First-principles data

formula, symmetry, system, method, remark, result
"hydroxylated α-Al2O3(0001), with 15.3 bridging OH per nm²", -, "Al atom (in C4H13AlN; bonded to 2 H and N, and to 2 O of the surface) of the adsorbed product of the step O-H* + AlH3(NEtMe2) → O-AlH2(NEtMe2)* + H2, coverage 0.73 per nm²", r2SCAN on r2SCAN+rVV10 geometries, the product may have lower forms, "Bader charge of Al (ground state) 2.36 e; Bader charge of Al (with the core hole, counting its charge) 2.52 e; adsorbate's gain of Bader electrons with the core hole (which overstates the charge transfer) 0.28"
reaction Ru(CH2CHCH2)2(cod)* + H* → Ru(CH2CHCH2)(cod)* + CH3CHCH2* on Ru(0001) precovered with 10.1 H per nm², -, "1.59 nm² cell, cod: 1,5-cyclooctadiene", optB88-vdW//rev-vdW-DF2, "the same calculation in rev-vdW-DF2 missed its lab check on clean surfaces' barriers; the search may have missed a lower arrangement of the layer; only an estimate, as no saddle converged", activation barrier from the separately adsorbed reactants 1.30 eV
O-site C with added H close to the a-HfO2/a-InGaZn4O7 interface, -, "in the amorphous HfO2, 0.2 Å away from interface 1", HSE06, one site in one model; includes a wider rearrangement of the stack; an unsure charge correction; its depth differs with its charge; the passivant doesn't stay bonded at the defect; not checked against measurements, binding energy (positive if bound) relative to a free H atom (charge +5 before and after) 3.56 eV; binding energy (positive if bound) relative to a free H atom (Fermi level at the VBM of amorphous InGaZn4O7) 4.65 eV; binding energy (positive if bound) relative to a free H atom (Fermi level at mid-gap of amorphous InGaZn4O7) 3.42 eV
Si3N4 on polar-face Al0.25Ga0.75N, -, N atom (bonded to 3 Si at 1.66 to 1.73 Å; 2.3 Å from the defect's centre; 3.9 Å into the amorphous Si3N4 from the interface at the N face (000-1) of Al0.25Ga0.75N) at an N vacancy (charge -1; 4.0 Å into the amorphous Si3N4 from the interface at the N face (000-1) of Al0.25Ga0.75N) in a stack, PBEsol ΔSCF on HSE06 geometries, atoms' shifts narrowly missed their lab check; one small model of the interface; a bond of the stack has broken, core-level N 1s binding-energy shift (relative to the same atom without the defect) -0.54 eV; initial-state part of the N 1s shift (relative to the same atom without the defect) -0.40 eV; final-state (screening) part of the N 1s shift (relative to the same atom without the defect) -0.14 eV
non-crystalline HfO2 carrying 6.7 fluorine atoms per nm² of surface, -, "surface Hf atom (bonded to 3 O and 3 F; 2.7 Å below the adsorbate-free surface's top heavy atom) beside intact adsorbed N2H4, adsorbed at an areal density of 0.84/nm²", r2SCAN ΔSCF on r2SCAN+rVV10 geometries, "its lab check passed, but had no case like this; one small patch, and a learned potential made the glass; the surface is metastable, as it has a lower form; a bond of the surface opens; less sure for a transition metal in a compound", core-level Hf 4f7/2 binding-energy shift (relative to the substrate's own line) 0.87 eV; initial-state part of the Hf 4f7/2 shift (relative to the substrate's own line) 0.63 eV; final-state (screening) part of the Hf 4f7/2 shift (relative to the substrate's own line) 0.24 eV
2H-MoSe2 (P63/mmc) with Sb on 2.08% of the Se sites (6.7×10²⁰ cm⁻³), -, "bulk layered crystal, periodic array of neutral dopants, at the undoped r2SCAN+rVV10 lattice, no spin-orbit coupling", TASK on r2SCAN+rVV10 geometries, not checked against measurements, "band velocity relative to the undoped band's (corrected for the array's band folding, at the Fermi surface) 0.89; spectral weight kept by the unfolded band (at the Fermi surface) 70 %; share of the band on Sb (at the Fermi surface) 6.7 %; share of the band on the replaced atom before doping (at the Fermi surface) 0.5 %"
amorphous 1:1:4 indium-gallium-zinc oxide, -, "Ga atom (bonded to 4 O; 3.85 Å from the defect) at an O vacancy with one H 4.2 Å away (charge -1; as H on metal; the missing O was bonded to 4 Zn; the metals nearest to the vacant site are Zn at 1.5 Å, Zn at 1.7 Å, In at 2.1 Å, Zn at 2.7 Å and Zn at 3.3 Å)", r2SCAN, "not checked against measurements; a learned potential made the glass; it may ionize in a larger cell; metals trap two of the electrons, and in HSE06 such forms are almost never as stable as charge +1; without the cell's charged background, about 0.2 eV higher per unit of positive charge; with the core hole its sign may differ", initial-state Ga 1s binding-energy shift (relative to its element's mean in the defect-free film) 0.12 eV; initial-state Ga 1s binding-energy shift (relative to the same atom without the defect) 0.05 eV
C, Fd-3m, "Cr on C's site, charge -1, 1 unpaired electron, no free-carrier scattering", HSE06 (partly with r2SCAN force constants) + T-matrix and Boltzmann transport, "the same calculation in r2SCAN missed its lab check on dopants that give free carriers; leaves out scattering by the defect's spin or reorientation; rough, as its electronic state depends on the k-points", threshold defect concentration (lowering the lattice thermal conductivity at 300 K by 10%) 1.4e+18 cm⁻³; threshold defect concentration (lowering the lattice thermal conductivity at 300 K by 50%) 2.1e+19 cm⁻³
CdTe (F-43m) with N on 3.12% of the Te sites (4.5×10²⁰ cm⁻³), -, "periodic array of neutral dopants, at the undoped r2SCAN+rVV10 lattice, no spin-orbit coupling", r2SCAN, not checked against measurements, shift on doping of the lowest level into which the conduction band edge splits -0.217 eV; spectral weight of the lowest level into which the conduction band edge splits 86 %; shift on doping of the second-lowest level into which the conduction band edge splits 0.800 eV; spectral weight of the second-lowest level into which the conduction band edge splits 9 %
"Hf0.5Zr0.5O2 (orthorhombic, Pca21, polar) with 3.12% of the anions replaced by N and 3.12% by F", -, "zero pressure, one Hf16Zr16O60N2F2 SQS", HSE06, not checked against measurements, mean optical permittivity 4.58
the aqueous cleavage of the Si-N bond of SiF2-NH in the ring SiF2NH(SiH2NH)3 (a cluster model of silicon nitride) by HF with H3O⁺, -, "3 further explicit waters, etchant at 1 mol/L, its parts already together, associative path", ωB97M-V/SMD//B3LYP-D4, "this method missed its lab check; another path, with a much lower barrier, may be taken instead; ωB97M-V's Si-N barriers are far below those from measured etch rates", "Gibbs energy barrier at 25 °C (largest rise from the reactants or any minimum reached first) 33.1 kJ/mol; log10 of the Eyring rate per bond in s⁻¹ (25 °C, 1 mol/L of preassociated etchant) 7.0"
rocksalt MgO, -, "Mg-site Rh, net magnetization 1 μB (q = +2), 0 μB (q = +1)", DD-r2SCAN, such values missed their lab check, emission width at 0 K (electron capture at charge +2) 0.72 eV